First-principles data

According to PBEsol+SOC, Sn substituting for Ta (Sn_Ta) in orthorhombic TaLaO4 (sublattice concentration 1/4) has a net spin magnetization integrated over the cell of 0.997 μ_B, a maximum site-projected spin moment of 0.502 μ_B and a magnitude of the largest atomic orbital magnetic moment of 0.004 μ_B.

According to r²SCAN+rVV10, Ni substituting for Au (Ni_Au) in Al3Au2PtZr2Hf (Amm2) (sublattice concentration 1/8) has a near-Fermi-level density of states (DOS, window half-width ≈ 0.4 eV) of 0.398 states/eV per atom.

According to r2SCAN meta-GGA, neutral H in an interstitial position (H_i) in Rh8ZrSb2 (Immm) (33 atoms per supercell) has a largest displacement magnitude among host-lattice atoms of 0.091 Å.

At the r2SCAN meta-GGA level, C15 TiCo2 (Fd-3m) (remark: doubtful) shows a formation energy per atom of -0.25 eV per atom.

At the HSE06 hybrid DFT level, a neutral vacancy on the O sublattice (V_O) (2-fold site) in Ga2CaAs2O7 (R32) (36 atoms per supercell) shows a theoretical largest energy gap near the Fermi level of 5.092 eV and a theoretical occupied-unoccupied gap of 5.092 eV.

According to r2SCAN meta-GGA, the Pt3Rh(10-10) surface (R-3m) (7.9 Å thin film) has an average nearest-neighbor distance ⟨dNN⟩ of 2.658 Å, a slab thickness d between the centres of the outermost atoms of 6.925 Å and a minimum distance between any two atoms of 2.606 Å.

At the HSE06 hybrid DFT level, the (101) surface of NbPd2Al3 (P4/mmm) (14.1 Å film) shows a work function φ of 4.46 eV.

According to PET-OMAD-S (machine-learned potential), TiTaMoRh (F-43m) has a formation energy per atom of -0.44 eV per atom.

At the HSE06 hybrid DFT level, the Mo5Ta3(100) surface (I4mm) (11.2 Å thin film) shows a work function φ of 4.64 eV.

According to DFT (PBEsol), Nb2Mn2FeAl (Cmcm) has an excess enthalpy over a mechanical mixture of P63/mmc Nb2Mn3Al and P63/mmc Nb2Fe3Al of -4.650 meV per atom, a ν_VRH of 0.297, a longitudinal wave speed cL in a polycrystal of 6.708 km s⁻¹, a transverse sound velocity vt of the polycrystalline aggregate of 3.606 km s⁻¹ and a Debye characteristic temperature from elastic data of 505.5 K.

At the r2SCAN meta-GGA level, Hf substituting for Zr (Hf_Zr) (site 2 of 2) in GaZr4C2P (P-6m2) (Hf doping level: 25%) shows a lattice constant a of 3.391 Å, a c of 13.03 Å, a doped-site bond distance d_avg, averaged over the 3 nearest neighbours of 2.289 Å and a relative change in volume per atom of -1.260 %.

According to r²SCAN+D3(BJ), a neutral S-on-Sn antisite defect (S_Sn) in SnZrS2Te2 (P-3m1) (24 atoms per supercell) has a near-Fermi-level density of states (DOS, window half-width ≈ 0.4 eV) of 0.352 states/eV per atom.

At the TASK level, a two-dimensional (2D) nanosheet of Te2Se (R3m) (1-layer slab) shows a conduction-band effective mass of 0.14 m0.

According to r²SCAN+D3(BJ), Fe substituting for Ga (Fe_Ga) (site 1 of 4) in Ga4In4SSe7 (Cm) (sublattice concentration 1/8) has a theoretical occupied-unoccupied gap of 0.000 eV.

At the DFT (PBEsol) level, In2Ni2Rh4BC (I4/mmm) shows a near-Fermi-level density of states (DOS, window half-width ≈ 0.4 eV) of 0.432 states/eV per atom, a Voigt–Reuss–Hill shear modulus of 71.47 GPa, a polycrystalline Young's modulus (Hill) of 193.4 GPa, a highest phonon frequency at q = 0 for the cell used in the calculation of 715.5 cm^-1, an excess enthalpy over a mechanical mixture of P4/mmm Rh2NiInB and P4/mmm Rh2NiInC of -6.328 meV per atom and a ν_VRH of 0.353.

According to HSE06 hybrid DFT, the epsilon-Fe2N-type W2C(11-20) surface (7.8 Å thin film) has a work function φ of 3.83 eV. When W2C (phase not stated) is measured, the work function is 4.58 eV (thermionic emission).

According to DFT (PBEsol), the Al4CdAs4Se(11-20) surface (R3m) (8.1 Å thin film) has a surface energy σ of 0.67 J/m².

At the DD-r²SCANH level, Si substituting for Li (Si_Li) (site 3 of 3) in TaLi7O6 (R3) (Si doping level: 3.57%) (remark: doubtful: differences from other cells or methods may come from unequal k-meshes, smearings or other settings) shows a maximum site-projected spin moment of 0.405 μ_B.

At the BEEF-vdW level, Zn substituting for Co (Zn_Co) in Co3CrMg2S8 (R-3m) (sublattice concentration 1/6) (remark: not the ground state; doubtful: the moment doesn't fit the electron count, so bands are partly filled on this k-mesh) shows a net spin magnetization integrated over the cell of 5.223 μ_B and a maximum site-projected spin moment of 2.769 μ_B.

According to r²SCAN+rVV10, Pb4Sr2I5Br7 (Pm) has a V/N of 38.8 Å^3/atom.

At the BEEF-vdW level, GaCu3Y2Ge4 (P-4m2) shows a near-Fermi-level density of states (DOS, window half-width ≈ 0.4 eV) of 0.232 states/eV per atom.

According to HISS, L12 Cu3Au has a near-Fermi-level density of states (DOS, window half-width ≈ 0.4 eV) of 0.224 states/eV per atom.

At the r2SCAN meta-GGA level, a neutral Al-on-Ag antisite defect (Al_Ag) in AlCuAgTi (P4mm) (32-atom supercell, referenced to the pure elements) (remark: doubtful) shows a defect formation enthalpy ΔHf of -0.94 eV.

According to r2SCAN meta-GGA, CuScMg2 (P4mm) has a lattice constant a of 3.156 Å and a c of 7.849 Å.

At the r2SCAN meta-GGA level, the ordered Cs0.25Rb0.75Au(11-20) surface (R-3m) (11.5 Å thin film) shows a surface energy σ of 0.20 J/m².

According to r²SCAN+rVV10, the RhMnTiHf(110) surface (P4mm) (10.9 Å thin film) (remark: doubtful) has a near-Fermi-level density of states (DOS, window half-width ≈ 0.2 eV) of 0.513 states/eV per atom, a spin polarization ratio near the Fermi energy of -28.66 % and a maximum site-projected spin moment of 3.541 μ_B.

At the r2SCAN meta-GGA level, a sheet of Hf2TiS2Se4 shows an electron affinity (EA) of 5.41 eV.

At the r²SCAN-L level, Zr3Hf9N5F (P1) (far configuration) shows a near-Fermi-level density of states (DOS, window half-width ≈ 0.4 eV) of 0.558 states/eV per atom.

At the HSE12s level, ordered AlP0.8Sb0.2 (Cm) shows a theoretical smallest direct gap of 1.363 eV and a hole conductivity effective mass (directional harmonic mean) of 0.342 m0.

According to DFT (PBEsol), a neutral Ni-on-Zr antisite defect (Ni_Zr) in ordered Hf0.5Zr0.5Ni2 (F-43m) (24 atoms per supercell) has a near-Fermi-level density of states (DOS, window half-width ≈ 0.4 eV) of 0.835 states/eV per atom.

According to rMS-RPBEl, Co2CuAl2 (I4/mmm) has a near-Fermi-level density of states (DOS, window half-width ≈ 0.2 eV) of 0.616 states/eV per atom, a spin polarization ratio near the Fermi energy of -49.28 % and a maximum site-projected spin moment of 1.341 μ_B.

At the r²SCAN+D3(BJ) level, a neutral vacancy on the Mg sublattice (V_Mg) (9-fold site) in CuMgAs (Pnma) (48 atoms per supercell) shows a theoretical largest energy gap near the Fermi level of 0.256 eV and a theoretical occupied-unoccupied gap of 0.000 eV.